First-principles data

DFT-r2SCAN gives PdSr3P4 (Immm, orthorhombic) a shear modulus of 30.8 GPa, a Young's modulus E of 79.3 GPa, a Poisson's ratio (μ) of 0.29, a mass per unit volume of 4.16 g/cm^3, a hydrostatic bulk modulus of 61.2 GPa and an elastic anisotropy (universal index) of 0.52.

DFT-r2SCAN gives Au2YLa (P4/mmm, tetragonal) a wavelength of the dip in reflectivity of 620 nm and a reflectivity at the dip wavelength of 53 %.

DFT-r2SCAN gives Pb2TeO5 (C2/c, monoclinic) a formation energy per atom of -1.25 eV atom⁻¹.

DFT-r2SCAN predicts that MoRhCu (Imm2) has a Fermi-level DOS projected onto Mo 4d orbitals (per eV per Mo atom) of 1.00, a Fermi-level DOS projected onto Rh 4d orbitals (per eV per Rh atom) of 0.46 and a Fermi-level DOS projected onto Cu 3d orbitals (per eV per Cu atom) of 0.15.